Sb_Nb in NbMoSeTe3 in P3m1 (1 in every 4 substituted) was studied in r2SCAN+rVV10, where its lattice parameter a equals 3.608 Å, its lattice parameter c equals 13.86 Å, its average distance from the impurity site to the 6 nearest atoms equals 2.872 Å and its relative change in volume per atom equals 2.626 %. Within DFT (PBEsol), V2Ni9Ga in P4/mmm is found to have a lattice parameter a of 3.512 Å and a lattice parameter c of 10.54 Å. Br_Cl (site 2 of 2) in KLaIn2Cl6 in R3 (1 in every 18 substituted) was studied in DFT (PBEsol), where its lattice parameter a equals 7.806 Å, its lattice parameter c equals 19.42 Å, its average distance from the impurity site to the 4 nearest atoms equals 3.119 Å and its relative change in volume per atom equals 0.774 %. Within r2SCAN+D3(BJ), Hf4S3Se4Te in P3m1 is found to have a lattice parameter a of 3.727 Å and a lattice parameter c of 24.69 Å. Within r2SCAN meta-GGA, P_O (site 3 of 6) in Cd3In2O6 in R3m (16.7% P doping) is found to have a lattice parameter a of 3.552 Å, a lattice parameter c of 50.70 Å, an average distance from the impurity site to the 3 nearest atoms of 2.519 Å and a relative change in volume per atom of 12.16 %. Within r2SCAN meta-GGA, Fe_Ti (site 2 of 2) in D024 TiPt3 in P6_3/mmc (1 in every 8 substituted) is found to have a lattice parameter a of 5.544 Å, a lattice parameter c of 9.030 Å, an average distance from the impurity site to the 12 nearest atoms of 2.776 Å and a relative change in volume per atom of -0.326 %. antifluorite Rb2O in Fm-3m was studied in HSE06 hybrid DFT, where its lattice parameter a equals 6.774 Å, its ρ_calc equals 3.995 g cm⁻³, its mean nearest-neighbor separation equals 2.933 Å and its minimum nearest-neighbour distance equals 2.933 Å. When it is measured, a = 6.74 Å (fluorite, X-ray diffraction) and the density is 4 g/cm³. Within r2SCAN meta-GGA, Sn substituting for Cr in AlB2-type CrB2 in P6/mmm (25% Sn) is found to have a lattice parameter a of 3.021 Å, a lattice parameter c of 3.368 Å, an average distance from the impurity site to the 12 nearest atoms of 2.451 Å and a relative change in volume per atom of 13.28 %. Within r2SCAN meta-GGA, Na substituting for Fe in Fe3Ge in Pm-3m (1 in 24) is found to have a lattice parameter a of 3.695 Å, an average distance from the impurity site to the 12 nearest atoms of 2.687 Å and a relative change in volume per atom of 2.349 %. SnGe4S2Te3 in Cm was studied in DFT (PBEsol), where its lattice parameter a equals 7.035 Å, its b-axis length equals 4.062 Å and its lattice parameter c equals 17.05 Å. Ta_Ti (site 2 of 2) in Ti3CrC4 in R-3m (1 in every 12 substituted) was studied in DFT (PBEsol), where its lattice parameter a equals 3.005 Å, its lattice parameter c equals 29.17 Å, its average distance from the impurity site to the 6 nearest atoms equals 2.158 Å and its relative change in volume per atom equals 0.926 %. Ge_In in Hf4ZnInC2 in P-6m2 (1 in every 4 substituted) was studied in r2SCAN meta-GGA, where its lattice parameter a equals 3.284 Å, its lattice parameter c equals 14.33 Å, its average distance from the impurity site to the 12 nearest atoms equals 3.167 Å and its relative change in volume per atom equals -1.272 %. As_Te (next to 1 Be and 3 Zn) in BeZnTe2 in Pmn2_1 (1 in every 16 substituted) was studied in r2SCAN meta-GGA, where its lattice parameter a equals 4.122 Å, its b-axis length equals 8.291 Å, its lattice parameter c equals 5.854 Å, its average distance from the impurity site to the 4 nearest atoms equals 2.351 Å and its relative change in volume per atom equals -1.804 %. H_O (site 1 of 8) in MgAl10O16 in R3m (1 in every 16 substituted) was studied in r2SCAN meta-GGA, where its lattice parameter a equals 5.694 Å, its lattice parameter c equals 27.13 Å, its average distance from the impurity site to the 4 nearest atoms equals 1.980 Å and its relative change in volume per atom equals 1.834 %. P_C (next to 1 Cr and 5 Mo) in Mo5CrC6 in Imm2 (1 in every 12 substituted) was studied in r2SCAN meta-GGA, where its lattice parameter a equals 2.916 Å, its b-axis length equals 16.92 Å, its lattice parameter c equals 5.049 Å, its average distance from the impurity site to the 6 nearest atoms equals 2.282 Å and its relative change in volume per atom equals 3.582 %. Within HSE06 hybrid DFT, Mo_In in hexagonal YInO3 in P6_3cm (1 in every 6 substituted) is found to have a lattice parameter a of 6.271 Å, a lattice parameter c of 12.21 Å, an average distance from the impurity site to the 5 nearest atoms of 1.943 Å and a relative change in volume per atom of -0.977 %. Within r2SCAN meta-GGA, Hf3Pd3Zn2 in P6_3/mcm is found to have a lattice parameter a of 7.840 Å and a lattice parameter c of 5.186 Å. Mg substituting for In in InSnBi in F-43m (1 in 8) was studied in r2SCAN meta-GGA, where its lattice parameter a equals 7.382 Å, its average distance from the impurity site to the 4 nearest atoms equals 3.191 Å and its relative change in volume per atom equals -1.070 %. Within r2SCAN meta-GGA, PdGeBi in C2/m is found to have a lattice parameter a of 8.784 Å, a b-axis length of 4.004 Å, a lattice parameter c of 7.699 Å, a ρ_calc of 9.594 g cm⁻³, a mean nearest-neighbor separation of 2.625 Å and a β angle of the conventional unit cell of 97.20 deg. Rh3AuZn4 in Pmmm was studied in r2SCAN meta-GGA, where its lattice parameter a equals 3.115 Å, its b-axis length equals 4.205 Å and its lattice parameter c equals 8.410 Å. CdSn3Se4 in R-3m was studied in r2SCAN meta-GGA, where its lattice parameter a equals 4.212 Å and its lattice parameter c equals 40.96 Å. S_As (site 4 of 4) in Ga5Al2As4Sb3 in Cm (1 in every 12 substituted) was studied in r2SCAN meta-GGA, where its lattice parameter a equals 7.228 Å, its b-axis length equals 4.171 Å, its lattice parameter c equals 23.77 Å, its average distance from the impurity site to the 4 nearest atoms equals 2.522 Å and its relative change in volume per atom equals 0.056 %. Zn_Ga in Nb2GaN in P6_3/mmc (12.5% Zn doping) was studied in DFT (PBEsol), where its lattice parameter a equals 3.116 Å, its lattice parameter c equals 13.25 Å, its average distance from the impurity site to the 12 nearest atoms equals 2.962 Å and its relative change in volume per atom equals -0.075 %. Within r2SCAN meta-GGA, Hf5Bi4 in I4/m is found to have a lattice parameter a of 11.06 Å and a lattice parameter c of 3.853 Å.